DFT results

Crystal & System & Functional & Result \\
\hline
sphalerite-type GaN with Ca and Sn occupying 25% and 25% of the cation sublattice, respectively & stress-free, Ga24Ca12Sn12N48 SQS supercell, one configuration & r2SCAN+rVV10 & effective coordination number around Ga 3.8; mean bond length at Ga sites 1.967 Å; effective coordination number around Sn 3.9; mean bond length at Sn sites 2.075 Å; effective coordination number around Ca 4.0; mean bond length at Ca sites 2.278 Å \\
GaN, layered hexagonal, buckling suppressed by constraint, Dy dopant on 4.17% of cation sites & stress-free, Ga46Dy2N48 SQS supercell, one configuration & r2SCAN+rVV10 & effective coordination number around Ga 3.5; mean bond length at Ga sites 1.944 Å; effective coordination number around Dy 4.5; mean bond length at Dy sites 2.216 Å; effective coordination number around N 3.5; mean bond length at N sites 1.948 Å \\